Computed values

Interstitial Ta (Ta<sub>i</sub>) in diamond cubic silicon (Fd-3m) (charge 0, spin 1/2, about C3v symmetry, nucleus: Si with 4 Si at 2.36 Å, 5.93 Å from the atom with the most spin, mean of 3 alike) was studied in PBEsol on HSE06 geometries (remark: sensitive to the k-mesh; the isotropic part lacks core polarization), where its isotropic ²⁹Si hyperfine parameter A<sub>iso</sub> equals -13.2 MHz and its ²⁹Si anisotropic hyperfine parameter b (with A∥ = a + 2b) equals -0.95 MHz.